Calculated properties

Formula & Symmetry & Case & Functional & Remark & Semilocal ionisation energy [eV] & Semilocal electron affinity [eV] \\
\hline
willemite-type Zn$_2$GeO$_4$(21$\bar{3}$1) surface & - & - & r2SCAN+rVV10 & about 0.3 eV more on a face of like energy & 7.40 & 4.71 \\
Pb$_2$SnO$_4$(110) surface & Pbam & against: water & r2SCAN+rVV10 & - & 4.82 & 2.17 \\
InGa$_3$(BO$_3$)$_4$(10$\bar{1}$1) surface & R32 & - & r2SCAN+rVV10 & - & 8.19 & 4.93 \\
K2TeO3 & P-3 & (0001) surface, against: Si & r2SCAN+rVV10 & about 0.6 eV more on a face of like energy & 4.15 & 0.29 \\
Tb$_2$GaAlO$_6$(010) surface & P2$_1$/c & against: GaN & r2SCAN & 4f levels left out & 7.06 & 1.18 \\
LaYS4 & P21 & (100) surface, against: TiO2 & r2SCAN+rVV10 & - & 5.65 & 5.02 \\
BaSrGaSbO$_6$(100) surface & F$\bar{4}$3m & against: water & r2SCAN+rVV10 & from the mean of two faces 2.4 eV apart; about 1.9 eV more on a face of like energy & 5.18 & 3.56 \\
CuF$_2$(110) surface & Pnnm & - & r2SCAN+rVV10 & - & 7.12 & 6.35 \\
Sn(SeO$_4$)F$_2$(001) surface & P4/n & - & r2SCAN+rVV10 & - & 10.48 & 6.32 \\
Zn9Se8Cl2 & P-4m2 & (001) surface, against: water & r2SCAN+rVV10 & - & 6.60 & 4.57 \\
double perovskite Ba$_2$ScSbO$_6$(100) surface & - & - & r2SCAN & - & 5.03 & 0.84 \\
LaHfTaO$_6$(201) surface & P2$_1$2$_1$2$_1$ & against: GaAs & r2SCAN & - & 6.43 & 1.89 \\